Simulation summary

Within DFT-PBEsol, a 2-atom antimony cluster adsorbed on the α-cristobalite SiO2(101) surface bearing 2.4 trimethylsiloxy and 2.4 OH groups per nm² (adsorbed without reacting with the surface) (remark: the same calculation in r2SCAN+rVV10 missed its lab check; may include a change of the surface itself; an atom lies within the surface) is found to have an energy of the heaped or upright form less the flat-lying form of 0.00 eV.

Within r2SCAN+rVV10, antipolar orthorhombic Pbca Hf0.5Zr0.5O2 (εxx = εyy = -2% referred to the polar phase's (011) plane, this phase's own lowest-energy orientation, one SQS realization, Hf16Zr16O64) is found to have an effective coordination number of Hf of 6.9, a mean bond length of Hf of 2.122 Å, an effective coordination number of Zr of 6.8, a mean bond length of Zr of 2.134 Å, an effective coordination number of O of 3.4 and a mean bond length of O of 2.126 Å.

Within G0W0@ωB97X-D3(BJ)//ωB97X-D3(BJ), gaseous Al(acac) (name: (acetylacetonato)aluminium) (remark: not checked against measurements) is found to have a binding energy of occupied level 8 (counted from the highest, with levels of like energy grouped) of 14.9 eV, a binding energy of occupied level 9 (counted from the highest, with levels of like energy grouped) of 14.9 eV, a binding energy of occupied level 10 (counted from the highest, with levels of like energy grouped) of 15.2 eV, a binding energy of occupied level 11 (counted from the highest, with levels of like energy grouped) of 15.4 eV, a binding energy of occupied level 12 (counted from the highest, with levels of like energy grouped) of 15.8 eV and a binding energy of occupied level 13 (counted from the highest, with levels of like energy grouped) of 16.9 eV.

An O atom (bonded to 2 In and 1 Ga; to 1 In and 2 Ga without the defect; 3.10 Å from the defect) at interstitial H (charge -1; as H on metal; nearest metals In at 1.8 Å, In at 2.1 Å, Zn at 3.0 Å, In at 3.1 Å and In at 3.4 Å) in amorphous In-Ga-Zn oxide (In:Ga:Zn = 4:1:1) was studied in DFT (r2SCAN) (remark: such values missed their lab check; a learned potential made the glass; usually not the lowest form at this charge), where its quadrupole coupling C_Q of ¹⁷O equals 3.74 MHz and its field-gradient asymmetry η equals 0.52.

Within RPBE//rev-vdW-DF2, the reaction TiCpCl3* → Ti(cyclo[CCHCHCHCH])Cl3* + H* on Si-terminated C54-TiSi2(111) precovered with 17.6 Ti per nm² (surface cell area 1.36 nm²) (remark: the program warned about an electronic state; an adsorbed state may be short-lived; it may split as it lands; only an estimate, as no saddle converged; further bonds break past the saddle) is found to have an activation barrier from the adsorbed reactant of 0.53 eV.

The hydrogen–hydrogen complex (H_i–H_i) in cubic yttrium sesquioxide (charge -1, spin 1/2, about C3 symmetry, nucleus: Y with 6 O at 2.25 to 2.34 Å, 4.44 Å from the atom with the most spin, mean of 3 alike) was studied in hybrid DFT (HSE06) (remark: this charge is never the stable one; the isotropic part lacks core polarization), where its isotropic ⁸⁹Y hyperfine coupling a equals -1.70 MHz and its axial ⁸⁹Y hyperfine coupling b (A∥ = a + 2b) equals -0.22 MHz.

Within r2SCAN with a full core hole, an O atom (neighbours Zn at 1.97 Å (which has 4 O), In at 2.07 Å (5 O), Zn at 2.10 Å (5 O), Zn at 2.41 Å (4 O); 2.37 Å from the defect) at an O vacancy (charge +2; the missing O was bonded to 2 In and 2 Zn; nearest metals Zn at 2.3 Å, Zn at 2.3 Å, In at 2.7 Å, In at 3.0 Å and Zn at 3.0 Å) in amorphous In-Zn mixed oxide with a molar In-to-Zn ratio of 1:2 (convolved with a 1 eV broadening function, energies calibrated on the observed peak of ZnO) (remark: not checked against measurements; a learned potential made the glass) is found to have a peak cross-section of the O K-edge absorption (1st of 3 peaks) of 1.19 Mb, a peak cross-section of the O K-edge absorption (2nd of 3 peaks) of 0.58 Mb and a peak cross-section of the O K-edge absorption (3rd of 3 peaks) of 0.58 Mb.

charge-compensated La-doped tetragonal ZrO2 (P42/nmc) with La on 12.5% of cation sites and vacancies on 3.12% of O sites (εxx = εyy = +2% referred to the polar phase's (001) plane, this phase's own lowest-energy orientation, one SQS realization, Zr28La4O62) was studied in HSE06 on r2SCAN+rVV10 geometries (remark: not checked against measurements; the polar phase is strongly distorted; the tetragonal cell is distorted, and is tetragonal only on average), where its highest filled level relative to the polar Pca21 film's (aligned at the anions) equals -0.05 eV and its lowest empty level relative to the polar Pca21 film's (aligned at the anions) equals 0.06 eV.

thermal ALD of TiSi on Si-terminated TiSi(210) (axes b < c < a) from Ti(CH3)2Cp2, then SiH2I2 (doses: 10 Pa for 2 s then 100 Pa for 10 s, with 5 s purges) was studied in a mean-field microkinetic model on RPBE//rev-vdW-DF2 (worse than guessing on published processes) (remark: this model missed its lab check; growth from the precursor alone may be false; the model has no sink for the precursor's carbon, so any that stays limits growth; some by-products' volatility is assumed; no growth of TiSi; that may be false, as this functional puts deposition too far uphill), where its net Si growth per cycle (100 °C) equals 0.00 atoms/nm², its net Ti growth per cycle (100 °C) equals 0.00 atoms/nm², its net Si growth per cycle (200 °C) equals 0.00 atoms/nm², its net Ti growth per cycle (200 °C) equals 0.00 atoms/nm², its net Si growth per cycle (300 °C) equals 0.00 atoms/nm² and its net Ti growth per cycle (300 °C) equals 0.00 atoms/nm².

the H2SO5-driven aqueous oxidation of the Si-C bond of the cluster SiF3-CH2SiH3, modelling SiC or SiCO (nonconcerted oxidation, 3 additional explicit H₂O, 1 M preformed etchant complex) was studied in ωB97M-V/SMD//B3LYP-D4 (remark: this method missed its lab check; probably too high, as this functional overestimates saddles with a long O-O bond), where its Gibbs energy of the second transition state relative to the separated reactants (C-O forms, Si-C breaks, O-O breaks and H transfer, 25 °C) equals 148.5 kJ/mol.

Within DFT (r2SCAN), an In atom (with a share of the trapped electrons; neighbours O at 2.15, 2.16, 2.17 and 2.39 Å; nearest metal In at 2.96 Å; 2.18 Å from the defect) at an O vacancy holding one H (charge -1; as H on metal; the missing O was bonded to 3 In; nearest metals In at 1.8 Å, In at 2.2 Å, In at 2.2 Å, In at 2.9 Å and In at 3.6 Å) in amorphous multicomponent oxide with In, Ga and Zn cations in a mole ratio of 10:1:1 (remark: a learned potential made the glass; it may ionize in a larger cell; metals trap two of the electrons, and in HSE06 such forms are almost never as stable as charge +1) is found to have a gain of s electrons in the atom's sphere (relative to the same atom without the defect) of 0.12.

The beryllium–silicon complex (BeGa–SiGa) in zinc-blende gallium monoarsenide (charge 0, Cs symmetry, local vibrational mode: the 2nd highest of 6) was studied in HSE06 at r2SCAN's lattice, where its harmonic wavenumber (64-site cell, one k-point) equals 484 cm-1.

one additional Cl atom incorporated in an amorphous Ti42C17N41 matrix (single supercell, highest transition state along the optimal percolating route, d(C) = 1.89 Å, d(Ti) = 2.39, 2.48, 2.63, 2.98, 3.04 Å, no ZPE) was studied in DFT (r2SCAN) (remark: not checked against measurements; the glass itself settled at a saddle, which makes this unsure; for H in metallic glasses such barriers are mostly above the measured ones; a learned potential made the glass), where its activation energy of permeation (per atom, from Cl2 gas) equals 3.25 eV and its activation energy of diffusion equals 4.91 eV.

Within hybrid DFT (HSE06), the silicon–vacancy complex (SiAl–VAl) in wurtzite aluminium nitride (charge 0, spin 1, about C1 symmetry, nucleus: Al with 4 N at 1.86 to 1.92 Å, 5.03 Å from the atom with the most spin) (remark: the isotropic part lacks core polarization) is found to have a principal ²⁷Al hyperfine value (smallest in size) of -13.7 MHz, a principal ²⁷Al hyperfine value (middle in size) of -15.5 MHz and a principal ²⁷Al hyperfine value (largest in size) of -15.7 MHz.

The aluminum–fluorine complex (AlGe–FO) in rutile germanium(IV) oxide (P4_2/mnm) (defect charge of 0) was studied in DFT (r2SCAN), where its Bader charge of O (one atom 1.9 Å from the defect's centre) equals -1.38 e, its Bader charge of O (mean over 2 atoms 2.1 Å from the defect's centre) equals -1.37 e, its Bader charge of O (one atom 2.2 Å from the defect's centre) equals -1.39 e, its Bader charge of Ge (one atom 2.3 Å from the defect's centre) equals 2.59 e, its Bader charge of O (one atom 2.8 Å from the defect's centre) equals -1.40 e and its Bader charge of Ge (one atom 2.8 Å from the defect's centre) equals 2.58 e.

Within PBEsol ΔSCF on HSE06 geometries, a Ge atom (bonded to 5 O at 1.78 to 1.88 Å; 1.9 Å from the defect's centre; 5.0 Å into the amorphous GeO2 from the interface) at an O dangling bond (backed by one Ge) (charge -1; 4.4 Å into the amorphous GeO2 from the interface) in a stack of GeO2/Ge(001) stack (structure 2) (remark: atoms' shifts narrowly missed their lab check; one small model of the interface) is found to have a core-level Ge 2p binding-energy shift (relative to the same atom without the defect) of -1.13 eV, an initial-state part of the Ge 2p shift (relative to the same atom without the defect) of -1.07 eV and a final-state (screening) part of the Ge 2p shift (relative to the same atom without the defect) of -0.06 eV.